DFT-LDA gives ZrTiO4 (I41/a) (remark: doubtful: it includes the strain energy of another functional's geometry) a ZrO$_2$–TiO$_2$ mixing energy (P42/nmc endmembers as reference) of -48.94 meV atom⁻¹.